Calculated properties

Task: estimate the r²SCAN result for tantalum-site niobium in TaCoSi (F4̄3m) (1 in 8).
Answer: lattice constant a 5.593 Å, mean distance from the doped site to its 4 nearest neighbours 2.421 Å and change in volume per atom 0.048 %

Q: What does SOGGA give for a neutral iron vacancy defect in quadruple perovskite LuFe₄Cu₃O₁₂ (40-atom cell)?
A: The density of states within about 0.4 eV of the Fermi level is 0.425 states/eV per atom, the spin polarisation near the Fermi level is -20.86 %, the net spin moment of the cell is 18.75 μB and the largest spin moment on one atom is 3.145 μB.

Task: estimate the r²SCAN result for a neutral hydrogen interstitial in Engel's salt (KMgH₉C₂O₁₀) (46-atom cell) (remark: doubtful: differences from other cells or methods may come from unequal k-meshes, smearings or other settings).
Answer: largest spin moment on one atom 0.373 μB

Q: What does HLE16 give for Rb₂SrZn₂Se₃S (Cm)?
A: The mean electron effective mass is 0.43 m_e.

Q: What does r²SCAN give for a (101̄1)-oriented slab of MgB₂ (magnesium diboride) (about 11 Å thick, with Au for the outermost Mg)?
A: The work function is 4.57 eV.

Task: estimate the MS-PBEl result for a neutral aluminum-on-gallium antisite defect (site 1 of 2) in Ir₄Ga₃Al (P4/mmm) (32-atom cell, from the pure elements) (remark: doubtful: it includes the strain energy of another functional's geometry).
Answer: formation energy -1.09 eV

Q: What does OFR2 give for a (1 1 0)-oriented surface of perite (PbBiO₂Cl) (10.2 Å film) (remark: doubtful: it includes the strain energy of another functional's geometry)?
A: The surface energy is 0.44 J/m2.

Task: estimate the GGA-PBEsol result for Au substituting for Zn in SrMg2Zn2Ge2 (R-3m) (1 in 8) (remark: doubtful).
Answer: density of states within about 0.4 eV of the Fermi level 0.250 states/eV per atom

Q: What does PET-OMat-S (machine-learned potential) give for La₃Pt₄Ge₂ (C2/m)?
A: The volume is 22.9 Å³/atom.

Q: What does r2SCAN+SOC give for a neutral hafnium vacancy defect (site 1 of 2) in Hf₄Ta₂Al₃C₃ (C2/c) (24-atom cell)?
A: The density of states within about 0.4 eV of the Fermi level is 0.385 states/eV per atom.

Task: estimate the DFT-LDA result for Mg substituting for Bi (site 1 of 2) in Bi3Se4 (R-3m) (1 in 12) (remark: doubtful: it includes the strain energy of another functional's geometry).
Answer: substitution energy -2.07 eV

Task: estimate the HSE result for manganese-site gallium in YCuMnTe₃ (Cmcm) (1 in 6).
Answer: net spin moment of the cell 24.18 μB and largest spin moment on one atom 4.505 μB